First-principles data

Q: What does PBEsol give for Au2CdPbS3Te (Cm) (on the lattice of Ag2CdPbS3Te)?
A: The Hill-averaged Poisson ratio is 0.400, the polycrystalline longitudinal sound velocity is 2.206 km/s, the vt (polycrystal) is 0.900 km/s and the θD from elastic constants is 101.8 K.

Q: What does r2SCAN give for Cs2PdO2 (Immm, orthorhombic) (using the Rb2PdO2 cell parameters)?
A: The electron effective mass m* is 1.04 m_e.

Task: estimate the HSE06 result for VCo3 (P63/mmc, hexagonal).
Answer: density of states within about 0.4 eV of the Fermi energy 0.331 states/eV per atom

Q: What does PET-OMat-S (machine-learned potential) give for CoNi4Ru2Al4 (P3m1, trigonal)?
A: The formation energy is -0.30 eV per atom.